First-principles data

| formula | space group | functional | result |
|---|---|---|---|
| RbGeCl5 | Imm2, no. 44 | r²SCAN+rVV10 | electron effective mass along the a axis 0.56 mₑ; effective mass of electrons along the crystallographic b axis 2.1 mₑ; effective mass of electrons along the crystallographic c axis 5.1 mₑ |
| CeBaCs2Se4 | P2/m, no. 10 | r²SCAN+rVV10 | effective mass of electrons along the crystallographic b axis 7.4 mₑ |
| VK2SeS2 | P-1, no. 2 | r²SCAN+rVV10 | me* (22° from [1−1−1]) 1.4 mₑ; electron effective mass at 19° from the normal to the ac plane 3.1 mₑ; electron effective mass me* at 16° from a 5.3 mₑ |
| GaHg2RbF8 | P-1, no. 2 | r2SCAN | me* (11° from [01−1]) 0.50 mₑ; me* at 11° from the (100) plane normal 0.63 mₑ; me* (15° from [011]) 0.70 mₑ |
| AuK2H5 | I4mm, no. 107 | r2SCAN | electron effective mass in the ab plane 0.66 mₑ; effective mass of electrons along the crystallographic c axis 1.1 mₑ |
| NdRbCs2F6 | P21/c, no. 14 | r2SCAN | electron effective mass at 7° from the normal to the ab plane 0.49 mₑ; effective mass of electrons along the crystallographic b axis 0.50 mₑ; electron effective mass me* at 7° from a 0.51 mₑ |
| Bi2CaSrLi2 | P-3m1, no. 164 | r²SCAN+rVV10 | electron effective mass in the ab plane 0.30 mₑ; effective mass of electrons along the crystallographic c axis 0.87 mₑ |
| RbNaAsH | P3m1 | r²SCAN+rVV10 | electron effective mass in the ab plane 0.22 mₑ; effective mass of electrons along the crystallographic c axis 0.42 mₑ |
| CdTl2F8 | C2/m, no. 12 | r2SCAN | me* (6° from [10−1]) 0.41 mₑ; effective mass of electrons along the crystallographic b axis 0.44 mₑ; electron effective mass at 20° from the normal to the ab plane 0.52 mₑ |
| C19H14F3N3 | P-1, no. 2 | r²SCAN+rVV10 | electron effective mass me* at 7° from a 4.3 mₑ; electron effective mass at 9° from the normal to the ab plane 13 mₑ; electron effective mass at 11° from the normal to the ac plane 41 mₑ |
| BiRbSeS | R3m, no. 160 | r²SCAN+rVV10 | electron effective mass in the ab plane 0.17 mₑ; effective mass of electrons along the crystallographic c axis 1.2 mₑ |
| V2In3F9 | R-3c, no. 167 | r²SCAN+U | effective mass of electrons along the crystallographic c axis 27 mₑ |
| CoRb3O4 | Imm2, no. 44 | r²SCAN+U | effective mass of electrons along the crystallographic b axis 4.6 mₑ; electron effective mass along the a axis 5.0 mₑ; effective mass of electrons along the crystallographic c axis 6.9 mₑ |
| VHf2LiF11 | C2/m, no. 12 | r²SCAN+U | effective mass of electrons along the crystallographic c axis 2.4 mₑ |
| TiLiI4 | P2/m, no. 10 | r²SCAN+U+rVV10 | effective mass of electrons along the crystallographic b axis 6.0 mₑ; me* (19° from [101]) 7.4 mₑ; me* (22° from [10−1]) 16 mₑ |
| Cs5H3I2 | C2/m, no. 12 | r²SCAN+rVV10 | effective mass of electrons along the crystallographic b axis 0.68 mₑ; me* at 3° from c 0.80 mₑ; me* at 3° from the (100) plane normal 2.3 mₑ |